PBEsol at r²SCAN's lattice predicts that a carbon substitutional on nitrogen complexed with a vacancy on the nitrogen sublattice in aluminum nitride (Cs-symmetric defect, net charge +2) has a mean distance from C to 2 Al neighbours (for the defect's C) of 1.881 Å.

DFT (r2SCAN) predicts that WPt2 (Immm) (remark: not checked against measurements) has a squared Drude plasma energy (along a) of 68.8 eV², a squared Drude plasma energy (along b) of 26.7 eV² and a squared Drude plasma energy (along c) of 15.6 eV².

r²SCAN ΔSCF on r²SCAN+rVV10 geometries predicts that a Si atom (in Cl2Si; bonded to 2 Cl, and to 2 O of the surface) of reacted SiCl4 (split into Cl2Si (on O) and 2 × Cl (on Ga)) on bare (010) face of beta-Ga$_{2}$O$_{3}$ (surface concentration Γ = 0.73 nm⁻²) (remark: not checked against measurements; the surface is metastable, as it has a lower form; other products may be lower) has a core-level Si 2p3/2 binding-energy shift (relative to Si bonded to 4 Cl in gaseous SiCl4) of -1.48 eV, an initial-state part of the Si 2p3/2 shift (relative to Si bonded to 4 Cl in gaseous SiCl4) of -0.57 eV and a final-state (screening) part of the Si 2p3/2 shift (relative to Si bonded to 4 Cl in gaseous SiCl4) of -0.91 eV.

DFT (r2SCAN) predicts that an In atom (bonded to 6 O; 3.64 Å from the defect) at an O vacancy holding two H (charge +2; as one H on metal and a hydroxyl; the missing O was bonded to 3 In; nearest metals In at 2.2 Å, In at 2.3 Å, In at 2.4 Å, In at 3.2 Å and In at 3.2 Å) in In$_{2}$O$_{3}$ in the amorphous phase (remark: such values missed their lab check, which had only other elements; a learned potential made the glass) has a quadrupole coupling C_Q of ¹¹⁵In of -206 MHz and a field-gradient asymmetry η of 0.26.

hybrid DFT (HSE06) gives a scandium substitutional on zirconium complexed with a titanium substitutional on zirconium in m-zirconium oxide (charge 0, spin 1/2, about C1 symmetry, nucleus: Ti with 7 O at 1.81 to 2.44 Å, part of the defect, 4.21 Å from the atom with the most spin) (remark: transition-metal guests' couplings missed their lab check; a lower, rearranged state exists) a principal ⁴⁷Ti hyperfine value (smallest in size) of 0.03 MHz, a principal ⁴⁷Ti hyperfine value (middle in size) of 0.05 MHz, a principal ⁴⁷Ti hyperfine value (largest in size) of -0.10 MHz and a core-polarization part of the isotropic ⁴⁷Ti hyperfine coupling of -0.05 MHz.

transition-state theory on r²SCAN+rVV10 with PBEsol's prefactor gives a single zirconium adatom at the B-type step edge, with its triangular microfacet, on ruthenium (0001) (remark: this method missed its lab check on barriers; the program warned about an electronic state; the slab's magnetism may be an artefact) a rate per path of descending the step by a hop (25 °C) of 7.6e-05 s⁻¹, a rate per path of descending the step by a hop (100 °C) of 0.16 s⁻¹, a rate per path of descending the step by a hop (250 °C) of 940 s⁻¹ and a rate per path of descending the step by a hop (400 °C) of 120000 s⁻¹.

optB86b-vdW gives a parallel bilayer of Bi2SeTe2 sliding from AbCaB CaBcA to AbCaB AbCaB stacking (stacking written from the bottom layer up, anion sites capitalized) (remark: not checked against measurements; sensitive to the choice of valence shells) an interlayer binding energy (in AbCaB CaBcA stacking) of 23.07 meV/Å², a sliding barrier (out of AbCaB CaBcA stacking) of 47.02 meV per unit cell, a sliding barrier per area (out of AbCaB CaBcA stacking) of 2.958 meV/Å², a sliding barrier (out of AbCaB AbCaB stacking) of 15.65 meV per unit cell and a peak interlayer shear stress (out of AbCaB CaBcA stacking) of 569 MPa.

hybrid DFT (HSE06) gives a chromium substitutional on boron in c-boron nitride (charge +1, spin 1, about Td symmetry, nucleus: B with 4 N at 1.54 to 1.57 Å, 2.62 Å from the atom with the most spin, mean of 12 alike) (remark: in a test radical the isotropic part was over 25% off the all-electron value) a principal ¹¹B hyperfine value (smallest in size) of 5.42 MHz, a principal ¹¹B hyperfine value (middle in size) of 5.58 MHz, a principal ¹¹B hyperfine value (largest in size) of 10.3 MHz and a core-polarization part of the isotropic ¹¹B hyperfine coupling of -0.50 MHz.

HSE06 on r²SCAN geometries gives an extra Ni atom in amorphous SiOCN with 11% H (charge -1, Fermi level at mid-gap, mean over cells' lowest sites) (remark: not checked against measurements; the glass is a bond-switching model; this method may prefer other sites) a solution energy (against a free Ni atom) of -0.98 eV.

r²SCAN on r²SCAN+rVV10 geometries gives a C atom (bonded to 3 H and C) of intact adsorbed AlH3(NEtMe2) on clean Cu(111) (surface concentration Γ = 1.14 nm⁻²) (remark: at best metastable, as a reacted form is lower) a Bader charge of C (ground state) of 0.07 e.

rev-vdW-DF2 predicts that the band of the Si-O stretch of OH bonded to Si (mixed with the bend of OH bonded to Si; motion of the slab's own bonds; the higher in wavenumber of 2 such; 5 modes per cell) at the reacting site after the step O-MoOCl3* + H → O-MoOCl2* + HCl (earlier: MoOCl4 binds at O-H and loses Cl as HCl) on hydroxylated (101) face of α-cristobalite SiO$_{2}$ with 4.9 OH nm⁻² present as single silanols (slab model with a cell area of 1.6 nm²) (remark: not checked against measurements; the product may have lower forms) has an infrared intensity (per cell, field normal to the surface) of 6.4 km/mol.

HSE06 on r²SCAN geometries predicts that a single interstitial Ni atom in a-MgSiO$_{3}$ (charge state +1, E$_{F}$ at midgap, averaged over the lowest-energy site of each cell) (remark: not checked against measurements; a learned potential made the glass; the glass settled further in some cells) has a solution energy (against a free Ni atom) of -3.10 eV.

r²SCAN on rescaled PBEsol geometries gives a self-supporting film (orientation (0001), thickness 2.38 nm) of cobalt (#194) (12-atomic-layer film with current flowing along [1$\bar{1}$00] at 300 K) (remark: not checked against measurements) a ballistic conductance per width (Fermi level shifted by -0.2 eV) of 30.0 G₀/nm, a ballistic conductance per width (Fermi level shifted by -0.1 eV) of 30.1 G₀/nm, a ballistic conductance per width (Fermi level shifted by +0.1 eV) of 32.3 G₀/nm and a ballistic conductance per width (Fermi level shifted by +0.2 eV) of 33.5 G₀/nm.

DFT (r2SCAN) predicts that an In atom (bonded to 5 O and 1 H; to 6 O without the defect; 1.97 Å from the defect) at an O vacancy holding one H (charge +1; as H on metal; the missing O was bonded to 1 In, 2 Ga and 1 Zn; nearest metals Ga at 1.8 Å, Zn at 1.8 Å, In at 2.2 Å, Ga at 2.9 Å and In at 3.7 Å) in amorphous multicomponent oxide with In, Ga and Zn cations in a mole ratio of 2:1:1 (remark: not checked against measurements; a learned potential made the glass; without the cell's charged background, about 0.2 eV higher per unit of positive charge; with the core hole its sign may differ) has an initial-state In 1s binding-energy shift (relative to its element's mean in the defect-free film) of 0.48 eV and an initial-state In 1s binding-energy shift (relative to the same atom without the defect) of 0.24 eV.

RPBE//r²SCAN+rVV10 gives the reaction GeH3SiH3(g) + H* → SiH3* + GeH4(g) (exchange with a surface group; the molecule's Si atom gives one of its own H atoms to the leaving group, and takes the surface's) at a surface Si atom on H-covered Si(001)-2×1 (2.36 nm² cell) (remark: not checked against measurements) an adsorption energy before reaction (negative if bound) of 0.36 eV, a reaction energy (from the separated reactants to the separated products) of 0.02 eV, a reaction energy (from the separated reactants to the adsorbed products, before desorption) of 0.19 eV and a desorption energy of the gaseous product of -0.18 eV.

r²SCAN+rVV10//rev-vdW-DF2 gives the reaction HCHO* → CH2* + O* on Al/Cu-terminated θ-CuAl2(101) (remark: the same calculation in rev-vdW-DF2 missed its lab check) an activation barrier from the adsorbed reactant of 0.67 eV and an energy of the transition state relative to the gas-phase reactant of -1.14 eV.

rev-vdW-DF2 gives the band of the O-H stretch of weakly hydrogen-bonded OH bonded to Ga and In (one mode per cell) at the reacting site after the step O-H* + O-Si(SiCl3)Cl2* → (O)2Si(SiCl3)Cl* + HCl (earlier: Si2Cl6 binds at O-H and loses Cl as HCl; SiCl3 = trichlorosilyl) on a-InGaZnO$_{4}$ terminated by OH at an areal density of 6.9 nm⁻² (slab model with a cell area of 1.2 nm²) (remark: one small patch, and a learned potential made the glass; the product may have lower forms) a mean length of the stretching bonds of 0.979 Å.

rev-vdW-DF2 gives the band of the antisymmetric C-H stretch of CH3 bonded to Ga and Mo (one mode per cell) at the reacting site after the step GaMe3 → GaMe2* + Me* on clean Mo(110) (slab model with a cell area of 1.1 nm²) (remark: the product may have lower forms) a mean length of the stretching bonds of 1.102 Å.

r²SCAN+rVV10 predicts that polar orthorhombic (Pca21) Hf0.5Zr0.5O2 with Ti on 12.5% of the cation sites ((001) film at +2% biaxial strain, one quasi-random Hf14Zr14Ti4O64 cell, lowest unconstrained path found for polarization reversal in 32 formula units) has a volume per cation site (at the transition state) of 34.02 Å³ and a calculated band gap (at the transition state) of 3.40 eV.

HSE06 on r²SCAN geometries gives an O atom (bonded to 4 In; 2.79 Å from the defect) at interstitial H (charge -1; as a hydroxyl; nearest metals Ga at 2.4 Å, In at 2.6 Å, In at 2.7 Å, In at 2.8 Å and In at 2.9 Å) in amorphous In-Ga-O with In:Ga = 3:1 (remark: such values missed their lab check; a learned potential made the glass; metals trap two of the electrons, and in HSE06 such forms are almost never as stable as charge +1; includes a lasting rearrangement of the glass) a quadrupole coupling C_Q of ¹⁷O of -2.32 MHz.

DD-RSH-CAM gives an iron substitutional on indium in ordered In$_{0.25}$Al$_{0.75}$As (#215) (chemically ordered alloy) (remark: this method missed its lab check on levels) an emission width at 300 K (electron capture at charge 0) of 0.22 eV.

LAK on r²SCAN geometries gives an O atom (bonded to 2 Ga and 1 Zn at 1.86 to 1.95 Å) in amorphous Ga-Zn-O with Ga:Zn = 5:1 (quenched sample no. 3, free of defects) (remark: such values missed their lab check; a learned potential made the glass) a quadrupole coupling C_Q of ¹⁷O of 3.37 MHz.

r²SCAN+rVV10 predicts that the band of the Mo-Cl stretch of Cl bonded to Mo (mixed with the La-O stretch of O bonded to La and Mo; one mode per cell) at the reacting site after the step MoO2Cl2 → MoO2Cl* + Cl* on clean (0001) facet of hexagonal La$_{2}$O$_{3}$ (slab model with a cell area of 1.2 nm²) (remark: not checked against measurements; the product may have lower forms) has an infrared intensity (per cell, field normal to the surface) of 9.2 km/mol.

ωB97M-V/SMD//B3LYP-D4 gives Si–N bond cleavage by aqueous H$_{2}$PO$_{4}$⁻ in the silicon nitride cluster model Si(NHSiH$_{3}$)$_{2}$(NH$_{2}$)-NH$_{2}$ (1 M etchant, 3 more waters treated explicitly, associative channel) (remark: this method missed its lab check) an electronic energy of the reactant complex relative to the separated reactants of -40.9 kJ/mol, an electronic energy of the first transition state relative to the separated reactants (Si-O forms) of -33.8 kJ/mol, an electronic energy of the first intermediate relative to the separated reactants (adduct) of -97.6 kJ/mol, an electronic energy of the second intermediate relative to the separated reactants (adduct) of -98.9 kJ/mol, an electronic energy of the second transition state relative to the separated reactants (H transfer) of -79.9 kJ/mol and an electronic energy of the third intermediate relative to the separated reactants (adduct) of -104.2 kJ/mol.

r²SCAN with half a core hole predicts that an O atom (neighbours Zn at 1.95 Å (which has 4 O), Zn at 2.02 Å (4 O), Zn at 2.02 Å (4 O), Zn at 2.07 Å (4 O)) in amorphous Ga-Zn oxide (Ga:Zn = 1:5) (defect-free, quenched sample 1, 1 eV broadening, energy scale calibrated to ZnO's measured peak) (remark: not checked against measurements; a learned potential made the glass) has a peak cross-section of the O K-edge absorption (1st of 2 peaks) of 1.32 Mb and a peak cross-section of the O K-edge absorption (2nd of 2 peaks) of 0.52 Mb.

hybrid DFT (HSE06) predicts that a silicon substitutional on arsenic complexed with a silicon substitutional on arsenic in gallium(III) arsenide (lowest-energy configuration for each charge state) has a transition level above the valence band top at a hydrostatic volume change of -1.5% (0/-1) of 0.095 eV, a transition level above the valence band top at a hydrostatic volume change of +1.5% (0/-1) of 0.091 eV, a transition level above the valence band top at -2% biaxial strain in the (001) plane in the most favourable orientation (0/-1) of 0.102 eV, a transition level above the valence band top at +2% biaxial strain in the (001) plane in the most favourable orientation (0/-1) of 0.010 eV, a transition level above the valence band top at -1% strain under uniaxial stress along [110] in the most favourable orientation (0/-1) of 0.092 eV and a transition level above the valence band top at +1% strain under uniaxial stress along [110] in the most favourable orientation (0/-1) of 0.077 eV.

optB88-vdW//rev-vdW-DF2 predicts that Al(CH3)2Cl adsorbed on Al-terminated RuAl(100) precovered with 11.2 CO per nm² (1.07 nm² cell) (remark: the same calculation in rev-vdW-DF2 missed its lab check on clean surfaces; it binds differently on the clean surface) has a change in adsorption energy from the clean surface (positive if weaker) of 1.33 eV.

PBEsol ΔSCF on r²SCAN+rVV10 geometries gives a surface Hf atom (bonded to 6 O, and to O of the adsorbate; 1.8 Å below the adsorbate-free surface's top heavy atom) beside intact adsorbed tBuOH on surface-hydroxylated m-HfO$_{2}$($\bar{1}$11) (2.3 OH_t and 2.3 OH_br per nm²) (surface concentration Γ = 0.76 nm⁻²) (remark: its lab check passed, but had no case like this; its calibration, in a metal, may not carry over; less sure for a transition metal in a compound) a core-level Hf 4f7/2 binding energy (from the vacuum level of the adsorbate-free surface, calibrated to one measured line) of 21.20 eV.

rev-vdW-DF2 gives the reaction Si3H8* → SiH3SiH2SiH2* + H* on Co/Si-terminated CoSi(100) precovered with 3.4 CH2CHCH2 per nm² (1.17 nm² cell) (remark: the layer rearranges into a higher form than its reference, and a lower one may exist) a Si-H distance in the transition state (breaking bond) of 2.30 Å, a magnitude of the transition state's imaginary frequency (rigid slab) of 403 cm-1, a net Bader charge on the adsorbate in the transition state of -0.13 e and a zero-point correction to the forward barrier of -0.06 eV.

DFT (r2SCAN) gives In-doped rocksalt Zn$_{0.67}$Mg$_{0.33}$O with In on 4.17% of cation sites and charge-compensating cation vacancies on 2.08% (zero stress, one Zn$_{29}$Mg$_{16}$In$_{2}$O$_{48}$ special quasirandom structure (SQS)) (remark: the same calculation in r2SCAN+rVV10 missed its lab check) an energy relative to the wurtzite phase of 30.3 meV per formula unit.

DFT (r2SCAN) predicts that an O atom (bonded to 1 In and 3 Zn; 3.27 Å from the defect) at interstitial H (charge +1; as a hydroxyl; nearest metals Zn at 2.3 Å, Zn at 2.4 Å, In at 2.7 Å, Zn at 2.9 Å and Zn at 3.2 Å) in amorphous In-Zn oxide (In:Zn = 1:3) (remark: not checked against measurements; a learned potential made the glass; includes a lasting rearrangement of the glass; without the cell's charged background, about 0.2 eV higher per unit of positive charge; with the core hole its sign may differ) has an initial-state O 1s binding-energy shift (relative to its element's mean in the defect-free film) of -0.22 eV and an initial-state O 1s binding-energy shift (relative to the same atom without the defect) of -0.03 eV.

DFT (r2SCAN) gives an O atom (bonded to 1 Ga and 3 Zn; 3.01 Å from the defect) at an O vacancy (charge +2; the missing O was bonded to 2 Ga and 2 Zn; nearest metals Ga at 1.8 Å, Ga at 2.0 Å, Zn at 2.1 Å, Zn at 2.6 Å and Zn at 3.4 Å) in amorphous Ga-Zn-O with Ga:Zn = 1:1 (remark: such values missed their lab check; a learned potential made the glass) a quadrupole coupling C_Q of ¹⁷O of 2.86 MHz and a field-gradient asymmetry η of 0.78.